With WC, we obtain for tetragonal Ru2TaMg (P4/mmm) an average DOS within approximately ±0.2 eV of the Fermi level of 0.558 states/eV per atom and a ⟨vF⟩ of 4.678 10⁵ m/s.

In the lab, unstrained SnO2 (P42/mnm) shows an electron mass of 0.3 m_e (density-of-states). Calculations on columbite-type SnO2 (-4.5% (100) biaxial strain, out-of-plane dimension fixed) with HSE yield a me* of 0.25 m0.